Ti3SiC2 (P6_3/mmc), vacancy-mediated migration of germanium, on Si's site, paired with a vacancy of Si; optB86b-vdW on r2SCAN geometries (remark: not checked against measurements; activation energies built on it missed their lab check); in-plane migration barrier, (001) plane: 0.74 eV; energy of the highest solute–vacancy exchange transition state above the lowest-energy solute–vacancy pair: 0.74 eV